Simulation summary

We ran BEEF-vdW on ZnBiI (space group Cmcm) (+1.6% uniaxial strain along [001]) and found that its calculated E_gap is 0.00 eV.
We ran GGA-PBEsol on LuTiGe (space group P4/nmm) and found that its atomic volume is 19.3 A^3/atom.
We ran r²SCAN on V4AuC2S (space group P-6m2, #187) and found that its unit cell dimension a is 3.042 Å, its c-axis length is 11.79 Å, its ρ is 8.030 g/cm³ and its mean nearest-neighbour distance is 2.171 Å.
We ran PET-OMat-S (machine-learned potential) on BaNiCuSi (space group P-6m2) and found that its Hill shear modulus is 24.11 GPa, its Young's modulus E in the Hill approximation is 64.35 GPa, its elastic stiffness constant C11 is 146.9 GPa, its elastic stiffness constant C12 is 59.78 GPa, its elastic stiffness constant C13 is 22.95 GPa and its elastic stiffness constant C33 is 100.2 GPa.
When SnSi4C5 (space group R3m) is calculated with HSE06, the calculated Eg (direct) is 2.989 eV.
We ran GGA-PBEsol on Rb4OBrI (space group I4mm, #107) (on the lattice of K4OBrI) (remark: doubtful) and found that its ε∞ (isotropic average) is 3.145 and its directionally averaged long-wavelength refractive index is 1.773.
We ran GGA-PBEsol on the zirconium niobium selenide ZrNbSe4 (space group I-4m2, #119) and found that its product of resistivity and electron mean free path in the ab plane is 21.19 10⁻¹⁶ Ω m², its ρ × λ parallel to the c axis is 41.62 10⁻¹⁶ Ω m², its VRH Poisson's ratio is 0.208, its aggregate compressional wave velocity VP is 4.481 km s⁻¹, its aggregate shear-wave velocity VS is 2.720 km s⁻¹ and its Debye temperature derived from elastic moduli is 316.2 K.
We ran PET-MAD-S 1.6 (machine-learned potential) on SrPb5Si2Cl4 (space group C2/m, #12) and found that its enthalpy of formation is -0.76 eV atom⁻¹.